DFT results

We ran HSE06 on r2SCAN geometries on a Ga atom (bonded to 5 O; 3.80 Å from the defect) at an O vacancy (charge 0; the missing O was bonded to 1 In and 3 Ga; nearest metals Ga at 1.5 Å, Ga at 2.0 Å, Ga at 2.4 Å, In at 2.5 Å and Ga at 3.2 Å) in a-In–Ga–Zn–O with cation ratio In:Ga:Zn = 1:4:1 (remark: such values missed their lab check; a learned potential made the glass) and found that its quadrupole coupling C_Q of ⁷¹Ga is 29.1 MHz.

When SiHCl2 adsorbate on the Co/Si-terminated CoSi(100) surface carrying 1.9 C2H5C5H4 per nm² (1.56 nm² cell) is calculated with rev-vdW-DF2, the net Bader charge on the adsorbate is -0.20 e, the work function change on adsorption is 0.27 eV and the highest harmonic wavenumber of the adsorbate is 1662 cm-1.

We ran HSE06 (relaxed in HSE06) on self-trapped holes (a peroxide at charge +2) in amorphous InGaZnO4 (cooled at 3 K/ps) (on atoms within a few Å of an O site at the top of the valence band, originally bonded to Ga at 1.86 Å, Zn at 2.01 Å, Ga at 2.08 Å, Zn at 2.16 Å) (remark: a learned potential made the glass; not checked against measurements, and a related check on crystals missed; one site in one model; includes a lasting rearrangement of the glass) and found that its transition level below conduction band (+2/+1) is 1.21 eV and its transition level above valence band (+2/+1) is 1.40 eV.

When a Ga atom (bonded to 4 O; 3.65 Å from the defect) at interstitial H (charge -1; as H on metal; nearest metals In at 1.9 Å, In at 2.0 Å, Ga at 3.0 Å, Ga at 3.2 Å and In at 3.4 Å) in a-In–Ga–Zn–O with cation ratio In:Ga:Zn = 2:3:1 is calculated with HSE06 on r2SCAN geometries (remark: such values missed their lab check; a learned potential made the glass; the structure isn't a minimum in HSE06; usually not the lowest form at this charge), the quadrupole coupling C_Q of ⁷¹Ga is 13.2 MHz.

We ran r²SCAN on B at a vacancy trap on the Ti sublattice of dititanium nitride (P42/mnm, tetragonal) (B next to 1 N) (remark: rough, from a coarse k-mesh) and found that its relaxation volume is -2.6 Å³.

When the Cl(O)–F(i) complex in monoclinic zirconium dioxide (charge +1, spin 1/2, on the O site with 3 Zr at a mean 2.09 Å, about C1 symmetry, nucleus: O with 3 Zr at 2.18 to 2.37 Å and 1 Cl at 2.21 Å, with the most spin) is calculated with r2SCAN on HSE06 geometries (remark: this charge is never the stable one), the quadrupole coupling eQVzz/h of ¹⁷O is -9.41 MHz and the net spin on the atom (in its Voronoi cell) is 0.621 electrons.

We ran HSE06+D3(BJ)//r2SCAN+rVV10 on a 4-atom Zn cluster on bare rutile TiO2(110) (lowest form found, unreacted with the surface) (remark: the same calculation in r2SCAN+rVV10 missed its lab check; the program warned about an electronic state; depends on the slab's thickness; the flat form isn't level) and found that its binding energy per atom against isolated adatoms (positive if bound) is 0.50 eV, its binding energy per atom against free atoms (positive if bound) is 0.82 eV and its energy to split into adsorbed clusters of 2 and 2 atoms is 1.13 eV.

We ran PW6B95-D3(BJ)//ωB97X-D3(BJ) on IrH(PF3)3 + CH3CH2I → IrH(C2H5)I(PF3)3 (gas phase, oxidative addition) (remark: the same calculation in ωB97M-V missed its lab check on transition metals' reaction enthalpies) and found that its reaction enthalpy at 298 K is -128.2 kJ/mol.

We ran HSE06 on a complex of added F and an N dangling bond (two Si nearest neighbors) in the vicinity of the Si3N4/Si(001) interface (4.1 Å into the amorphous Si3N4 from interface 2) (remark: one site in one model; the site was built around H, so may be tight; a lower structure may be missing; not checked against measurements) and found that its binding energy (positive if bound) relative to a free F atom (charge 0 before and after) is 1.66 eV, its binding energy (positive if bound) relative to a free F atom (Fermi level at the VBM of Si) is 1.38 eV, its binding energy (positive if bound) relative to a free F atom (Fermi level at mid-gap of Si) is 0.82 eV and its binding energy (positive if bound) relative to a free F atom (Fermi level at the CBM of Si) is 0.25 eV.

We ran PBEsol on the band of the Hf-O stretch of OH bonded to Hf and Zn (one mode per cell) at the reacting site after the step Hf-O-H* + ZnEt2 → Hf-O-ZnEt* + C2H6 (earlier: HfCl4 binds at O-H and loses Cl as HCl, then H2O replaces the grafted group's Cl with OH, releasing HCl (three times)) on α-cristobalite SiO2(101) surface with 4.9 single silanol groups per nm² (1.6 nm² cell) (remark: another conformer than in r2SCAN+rVV10; the product may have lower forms) and found that its mean length of the stretching bonds is 1.989 Å.

We ran r²SCAN on a Zn atom (with a share of the trapped electrons; neighbours O at 1.94 and 1.97 Å; nearest metal Ga at 2.49 Å; 1.16 Å from the defect) at an O vacancy with one H 3.6 Å away (charge -1; as H on metal; the missing O was bonded to 1 Ga and 3 Zn; the metals nearest to the vacant site are Zn at 1.2 Å, Ga at 1.6 Å, Zn at 2.4 Å, Ga at 3.0 Å and Ga at 3.5 Å) in a-In–Ga–Zn–O with cation ratio In:Ga:Zn = 1:3:2 (remark: a learned potential made the glass; metals trap two of the electrons, and in HSE06 such forms are almost never as stable as charge +1) and found that its gain of s electrons in the atom's sphere (relative to the same atom without the defect) is 0.14.

When the Si(Hf)–Si(Hf) complex in monoclinic hafnia (P21/c, monoclinic) (charge -1, spin 1/2, about C1 symmetry) is calculated with HSE06 (remark: this charge is never the stable one), the net spin on all the Hf atoms is 0.03 electrons, the net spin on all the O atoms is 0.36 electrons and the net spin on all the Si atoms is 0.61 electrons.

We ran PBEsol on Al diffusion along the Σ5 (001) twist grain boundary in bcc Mo (remark: the same calculation in r2SCAN missed its lab check) and found that its migration barrier of the pair of substitutional Al and a vacancy on Mo sites (along [310]) is 1.19 eV, its migration barrier of the pair of substitutional Al and a vacancy on Mo sites (along [-130]) is 1.19 eV, its migration barrier of the Al interstitial or interstitialcy (along [310]) is 1.62 eV and its migration barrier of the Al interstitial or interstitialcy (along [-130]) is 1.62 eV.

We ran RPBE on P at the W Σ3 (112) symmetric tilt GB with [1-10] tilt axis (bcc) (one solute atom per 0.74 nm²) (remark: the same calculation in r2SCAN missed its lab check) and found that its segregation energy from a substitutional site in bulk W (negative if bound) (most stable site) is -0.61 eV.

When Rh(Ga) in ordered Ga0.75Al0.25P (P-43m, cubic) (an ordered alloy) is calculated with r2SCAN with HSE06 band edges (remark: less sure for a partly filled d or f shell; a charge may not be stable; a lower state may be missing), the transition level above valence band (+2/+1) is 0.16 eV and the transition level below conduction band (+2/+1) is 2.13 eV.

When Co at the coincidence interface of Rh(111) with bcc Ta(110) (one solute atom per 0.75 nm², matched at 6:5 surface cells, rotated by 19.5°, Ta strained by -0.4% and -2.4%) is calculated with r²SCAN (remark: this method missed its lab check; an idealized interface, with no sites tried inside the Ta; the host has moments that may be an artifact; the conductor would break within itself first), the Rice-Wang change in the work of separation per solute atom (negative if embrittling) (solute on the Rh fracture surface) is -0.21 eV and the change in the work of separation per area (solute on the Rh fracture surface) is -0.04 J/m².

When gaseous ScCp2Br (name: bromobis(cyclopentadienyl)scandium) is calculated with ωB97M-V//ωB97X-D3(BJ), the C 2p share of the orbital emptied by vertical ionization is 62 %, the Br 4p share of the orbital emptied by vertical ionization is 34 % and the root-mean-square radius of the orbital emptied by vertical ionization is 2.7 Å.

We ran rev-vdW-DF2 on AlCl4/NiAl(100) (Al-terminated) (remark: some starts fell apart, so it may be short-lived) and found that its net Bader charge on the adsorbate is -2.06 e, its work function change on adsorption (one adsorbate per 1.0 nm²) is 0.94 eV and its highest harmonic wavenumber of the adsorbate is 514 cm-1.

We ran ωB97M-V//ωB97X-D3(BJ) on gaseous InMe2(iPr-amd) (name: (N,N'-diisopropylacetamidinato)dimethylindium) and found that its N 2p share of the orbital emptied by vertical ionization is 87 %, its C 2p share of the orbital emptied by vertical ionization is 7 % and its root-mean-square radius of the orbital emptied by vertical ionization is 1.9 Å.

When Zn(Ni) in Al3Ni2 (P-3m1, trigonal) (rich limits set by the pure elements or spontaneous vacancies, ignoring other compounds) is calculated with RPBE on r2SCAN geometries (remark: not checked against measurements), the solution energy (Ni-rich, Zn from bulk Zn) is 1.40 eV and the solution energy (Al-rich, Zn from bulk Zn) is -0.09 eV.

We ran r²SCAN on a free-standing 0.83 nm thick (100) film of IrSi (Pnma) (9 atomic layers, both faces Si-terminated and cut 1.00 Å above the next Ir layer, 300 K, current along [010]) (remark: not checked against measurements) and found that its ratio to the bulk's conductivity (at the same constant relaxation time) is 0.507.

When an NbOI2-type monolayer of NbOBr2 (at +2% strain along the halogen-bridged axis with the other axis held, relaxed from a polar start) is calculated with r²SCAN (remark: not checked against measurements), the valence band maximum relative to the vacuum above is -5.905 eV and the conduction band minimum relative to the vacuum above is -4.846 eV.

When the reaction Al(CF3COO)3* → Al vacancy + Al(CF3COO)3(g) at a top Al atom (originally bonded to 3 O and 3 F) on fluorinated α-phase Al2O3(0001) with 15.3 F per square nanometre (1.37 nm² cell) is calculated with HSE06-D3(BJ)//r2SCAN+rVV10 (remark: not checked against measurements), the desorption energy of the etch product is 3.05 eV.

We ran HSE06 on the C(S)–V(S) complex in tungstenite (tungsten disulfide) (P63/mmc, hexagonal) (2H polytype, at the measured lattice, charge 0, C3v symmetry) and found that its mean distance from C to 3 W neighbours (for the defect's C) is 1.962 Å.